Computed values

At the B2GP-PLYP-D3(BJ)//ωB97X-D3(BJ) level, the gas-phase dissociative electron attachment e⁻ + Nb(NtBu)(OH)2 → Nb(NtBu)(OH) + OH⁻ (remark: not checked against measurements; a ground state's spin is unsure) shows a thermochemical threshold energy at 0 K of 3.67 eV.
According to DFT (r2SCAN), melt-quenched Al2O3 thin film on MnP-type PtSi(010) (49×10¹⁴ atoms/cm² in the layer, 2-sample average, 134 Å² lateral cell) (remark: not checked against measurements; a learned potential made the layer) has a fraction of reflected electrons that keep their in-plane wavevector of 0.37 and a fraction of electrons reflected into another band of 0.52.
According to DD-PBE0 on HSE06 geometries, Al_Si in α-quartz SiO2 (P3221) (charge 0, spin 1/2, about C1 symmetry, nucleus: Si with 4 O at 1.60 to 1.62 Å, 3.99 Å from the atom with the most spin) (remark: HSE06, which gave the structure, may spread the hole too far) has a net spin on the atom (in its Voronoi cell) of 0.000 electrons.
At the DFT (r2SCAN) level, wurtzite GaN with Sc on 33.3% of the cation sites, with the dopants confined to every second basal plane (stress-free, Ga32Sc16N48 cell) (remark: the same calculation in r2SCAN+rVV10 missed its lab check) shows an optical permittivity perpendicular to c of 5.86 and an optical permittivity along c of 5.82.
According to DFT-PBEsol, monoclinic P21/c Hf0.5Zr0.5O2 with 12.5% of the cation sites substituted by V and 3.12% left vacant for charge compensation (zero pressure, one Zr14Hf13V4O64 SQS) has a mean static permittivity (at fixed strain) of 21.6, a lowest principal static permittivity (at fixed strain) of 17.9, a middle principal static permittivity (at fixed strain) of 22.7 and a highest principal static permittivity (at fixed strain) of 24.3.
At the DFT (r2SCAN) level, Zr5Sn3Si (P63/mcm) (relaxed using the r2SCAN functional) shows a product ρλ of resistivity and mean free path (constant mean free path, along a) of 34.1 ×10⁻¹⁶ Ω m², a product ρλ of resistivity and mean free path (constant mean free path, along c) of 14.4 ×10⁻¹⁶ Ω m² and a product ρλ of resistivity and mean free path (constant mean free path, from the conductivity's mean over directions) of 23.4 ×10⁻¹⁶ Ω m².
At the LAK on r2SCAN geometries level, a Ga atom (bonded to 4 O; to 5 O without the defect; 1.93 Å from the defect) at an O vacancy (charge 0; the missing O was bonded to 3 Ga; nearest metals Ga at 1.3 Å, Ga at 1.8 Å, Ga at 1.9 Å, Ga at 3.2 Å and Ga at 3.4 Å) in amorphous Ga2O3 (a-Ga2O3) (remark: such values missed their lab check; a learned potential made the glass; includes a lasting rearrangement of the glass) shows a quadrupole coupling C_Q of ⁷¹Ga of 40.2 MHz.
According to DD-r2SCAN, O_F in α-CaF2 (minimum-energy configuration at every charge state) (remark: a doubtful state; not checked against measurements) has a lowest principal value of the elastic dipole (positive if it expands the crystal) (charge +1, Fermi level at the valence band top) of 0.4 eV, a middle principal value of the elastic dipole (positive if it expands the crystal) (charge +1, Fermi level at the valence band top) of 4.2 eV and a highest principal value of the elastic dipole (positive if it expands the crystal) (charge +1, Fermi level at the valence band top) of 7.6 eV.
According to HSE06 on r2SCAN geometries, an In atom (bonded to 5 O at 2.04 to 2.38 Å) in amorphous InGaZnO4 (cooled at 270 K/ps) (defect-free, quenched sample 5) (remark: such values missed their lab check, which had only other elements; a learned potential made the glass) has a quadrupole coupling C_Q of ¹¹⁵In of 273 MHz.
At the hybrid DFT (HSE06) level, Cr_Si in β-Si3N4 (charge +1, spin 1/2, about Cs symmetry, nucleus: Si with 4 N at 1.72 to 1.76 Å, 2.96 Å from the atom with the most spin, mean of 2 alike) shows a net spin on the atom (in its Voronoi cell) of 0.006 electrons, a net s spin on the atom (in its PAW sphere) of 0.002 electrons and a net p spin on the atom (in its PAW sphere) of 0.005 electrons.
At the ωB97M-V/SMD//B3LYP-D4 level, the second transition state in the aqueous oxidation of the Si-Ge bond of SiH3-GeH3 (a cluster model of SiGe) by HO2⁻ (3 further explicit waters, etchant at 1 mol/L, multistep oxidation; at this point: Ge-O forms, Si-Ge breaks and O-O breaks) shows a Si-Ge Wiberg bond order (bond to the leaving group) of 0.60, an intrinsic atomic orbital charge on the central Si of 0.76 e and an intrinsic atomic orbital charge on the leaving Ge of 0.05 e.
At the transition-state theory on rev-vdW-DF2//r2SCAN+rVV10 (no better than guessing on published processes) level, the initial uptake of MoCl5 after the inhibitor 3-hexyne (100 Pa; a layer with a one-molecule gap in each cell wherever it stays) on bare Mo(110) vs. AlN(0001) with θ(NH2) = 0.75 and θ(NH3) = 0.25 per top Al atom (under 10 Pa of precursor) (remark: this method missed its lab check on sticking probabilities; first steps on ideal surfaces, not a film's selectivity; this approach missed its lab check on selectivity; uptake on AlN may be too low; uptake on Mo(110) may be too high) shows a log10 of the uptake rate on Mo(110) over that on AlN (250 °C) of 4.6, a log10 of the uptake rate on Mo(110) over that on AlN (400 °C) of 4.7 and a log10 of the uptake rate on Mo(110) over that on AlN (550 °C) of 4.7.
At the DFT (r2SCAN) level, diffusion of the S_Si-V_Si complex in 4H-SiC (path: the lowest for long-range travel within one plane, charge -2) (remark: a rival form or path lies close; not checked against measurements) shows a migration volume (positive if pressure raises the barrier) of 1.1 Å³, a slope of the migration barrier with tensile biaxial strain in the (001) plane of -60 meV/%, a slope of the migration barrier with tensile strain under uniaxial stress along [100] (minimum over orientations) of -77 meV/% and a slope of the migration barrier with tensile strain under uniaxial stress along [100] (maximum over orientations) of 56 meV/%.
At the r2SCAN+rVV10//rev-vdW-DF2 level, the reaction Ir(CH2CHCH2)3* + H* → Ir(CH2CHCH2)2* + CH3CHCH2* on Si-terminated IrSi(011) (axes b < a < c) (remark: this method puts whole depositions too far uphill) shows a reaction energy (each species adsorbed separately) of -1.86 eV.
At the B2GP-PLYP-D3(BJ)//ωB97X-D3(BJ) level, the gas-phase dissociation Ga(MeCp)Me2 → GaMe2 + MeCp (remark: not checked against measurements) shows a bond dissociation energy at 0 K of 3.01 eV.
According to RPBE, the exchange of a host Al atom with a neighboring Al vacancy in Al8Mo3 (C2/m) (Al(4i) → equivalent Al site, each with nearest neighbor Al at 2.65 Å, jump distance 2.65 Å, fractional displacement (-0.04, -0.5, 0.18), cell angle β = 101°) (remark: not checked against measurements) has an energy barrier of 0.51 eV.
At the r2SCAN-D4//ωB97X-D3(BJ) level, the dissociative (e,2e) ionization of gas-phase GeCl(OH)3 to OH⁺ and neutral GeCl(OH)2 (remark: not checked against measurements) shows a thermochemical threshold energy at 0 K of 17.12 eV.
At the rev-vdW-DF2 level, SiBr2N(CH3)2* → N(CH3)2* + SiBr2* on TiSi2(021) (C49, Si-term., a < c < b) shows a N-Si distance in the transition state (breaking bond) of 2.70 Å, a magnitude of the transition state's imaginary frequency (rigid slab) of 120 cm-1, a net Bader charge on the adsorbate in the transition state of -0.91 e and a zero-point correction to the forward barrier of -0.05 eV.
According to r2SCAN+rVV10, a surface Ni atom (bonded to 4 Si, and to O of the adsorbate; 0.1 Å above the adsorbate-free surface's top heavy atom) beside intact adsorbed EtCOOH on bare NiSi(010), in the setting Pnma, whose b is the shortest axis (coverage 0.89 per nm²) (remark: the thin slab distorts; the surface is metastable, as it has a lower form; at best metastable, as a reacted form is lower; a bond of the surface opens) has a shortest bond length Ni-Si of 2.23 Å, a longest bond length Ni-Si of 2.31 Å and a bond length Ni-O (to the adsorbate) of 2.08 Å.
According to DFT-PBEsol, the A-type step on the (111) surface of Rh (Fm-3m) (stepped (335) face without reconstruction, monolayer steps, 8.5 Å terrace width, 10-coordinate Rh atom counting bonds up to 3.20 Å) has an outward displacement from the bulk site (normal to the vicinal surface) of 0.04 Å, a mean change in its bond lengths from the bulk of 0.0 % and a centre of its occupied d states (relative to the Fermi level) of -2.67 eV.
At the DFT (r2SCAN) level, the Σ83 (119)[1-10] symmetric tilt grain boundary in rock-salt ZrN shows a shortest N-N distance of 2.97 Å, a shortest N-Zr distance of 2.02 Å and a shortest Zr-Zr distance of 3.11 Å.
At the one-shot HSE06 on r2SCAN+rVV10 orbitals and geometries level, a free-standing (001) slab of monoclinic (P21/c) ZrO2 with 6 cation layers (H2O uptake: 2 per 27 Å² per face) (remark: not checked against measurements; sensitive to the arrangement of H; the k-mesh can miss a band edge) shows an electron affinity (from the bulk band edge, mean of both faces) of 1.81 eV.
According to transition-state theory on HSE06-D3(BJ)//r2SCAN+rVV10, the reaction [C2H5O]* + MoCl5 → Cl* + [C2H5O]MoCl4 at a full inhibitor layer of ethanol (bound by EtOH + OH* → C2H5O* + H2O; 3.4 per nm²), less one molecule per cell, on OH-terminated a-MoO3 (4.1 OH/nm²) as a model for molybdenum native oxide (1.46 nm² supercell, gas pressure 10 Pa) (remark: not checked against measurements; in the adsorbed product the ligand only bridges to the surface; one patch of a glass that a learned potential made; with estimated vibrations) has a log10 of the net rate per site in s⁻¹, ignoring competing reactions (250 °C) of 4.1, a log10 of the net rate per site in s⁻¹, ignoring competing reactions (400 °C) of 3.5 and a log10 of the net rate per site in s⁻¹, ignoring competing reactions (550 °C) of 2.8.
At the PBEsol ΔSCF on r2SCAN+rVV10 geometries level, a surface Ru atom (bonded to 2 H and 9 Ru; level with the adsorbate-free surface's top heavy atom) beside intact adsorbed Hf(NMe2)4 on Ru(0001) fully covered with fcc-site H (areal coverage of 0.99 per square nanometer) (remark: its lab check passed, but had no case like this; partly dissociated, with a bond stretched by over 18%; a bond of the surface opens) shows a core-level Ru 3d5/2 binding energy (from the Fermi level, calibrated to one measured line) of 279.71 eV and a core-level Ru 3d5/2 binding-energy shift (relative to the substrate's own line) of -0.28 eV.
According to r2SCAN+rVV10//rev-vdW-DF2, the decomposition of chemisorbed or physisorbed Hf(NH2)Cl to surface-bound Hf(NH2) and Cl on Hf/N-terminated HfN(100) (remark: this method puts whole depositions too far uphill; the program warned about an electronic state) has a reaction energy (each species adsorbed separately) of 0.91 eV.
According to DFT (r2SCAN), an O atom (neighbours Ga at 1.83 Å (which has 4 O), Zn at 1.99 Å (4 O), Zn at 2.08 Å (5 O), Ga at 2.21 Å (5 O)) in a-InGaZnO (In:Ga:Zn = 1:3:6) (melt-quench model no. 2, without defects) (remark: not checked against measurements; a learned potential made the glass) has an initial-state O 1s binding-energy shift (relative to its element's mean in the defect-free film) of 0.17 eV.
According to RPBE on r2SCAN+rVV10 geometries, one In atom on suspended single-layer 1H-WSe2 containing one W vacancy (remark: not checked against measurements; a trap on the path costs more to leave; from below, a trap on the path costs more to leave; leaving the opening costs more) has a barrier to pass through the sheet from where it lands (from above) of 0.46 eV and a barrier to pass through the sheet from where it lands (from below) of 0.46 eV.
According to LC-ωPBE + transition-state theory with a kT/h prefactor, a threefold-coordinated N with a dangling bond (bonded to three Ga) near the SiO2/GaN(1-100) interface (0.7 Å into the GaN from interface 2, total charge 0, reaction: N• + H2 → N-H + H) (remark: one path at one site in one model; not checked against measurements) has a log10 of the zero-point-corrected forward rate per second (at 125 °C) of 9.4, a log10 of the zero-point-corrected forward rate per second (at 400 °C) of 11.1, a log10 of the zero-point-corrected reverse rate per second (at 125 °C) of 3.0 and a log10 of the zero-point-corrected reverse rate per second (at 400 °C) of 7.3.
According to DFT (r2SCAN), Pt_Ta in B-Ta2O5 has a Bader charge of the Pt atom (defect charge +3) of 2.16 e, a Bader charge of the Pt atom (defect charge +2) of 2.13 e, a Bader charge of the Pt atom (defect charge +1) of 2.05 e, a Bader charge of the Pt atom (defect charge 0) of 1.90 e, a Bader charge of the Pt atom (defect charge -1) of 1.79 e and a Bader charge of the Pt atom (defect charge -2) of 1.50 e.
According to rev-vdW-DF2, AlH(N(CH3)3)* → Al(N(CH3)3)* + H* on Ir(111) (remark: this method puts whole depositions too far uphill; a bond is so stretched that an adsorbate may be little more than its pieces) has a reaction energy (each species adsorbed separately) of 0.00 eV.
At the LAK level, CaPtGa (Pnma) (r2SCAN structure, axes b < a < c) shows a product ρλ of resistivity and mean free path (constant mean free path, along a) of 14.8 ×10⁻¹⁶ Ω m², a product ρλ of resistivity and mean free path (constant mean free path, along b) of 10.5 ×10⁻¹⁶ Ω m², a product ρλ of resistivity and mean free path (constant mean free path, along c) of 23.4 ×10⁻¹⁶ Ω m² and a product ρλ of resistivity and mean free path (constant mean free path, from the conductivity's mean over directions) of 14.6 ×10⁻¹⁶ Ω m².
According to PBE0-D3(BJ)//ωB97X-D3(BJ), the gas-phase ion-pair formation e⁻ + In(dmae) → In⁺ + dmae⁻ + e⁻ (dmae: 2-dimethylaminoethoxo) (remark: not checked against measurements) has a thermochemical threshold energy at 0 K of 7.84 eV.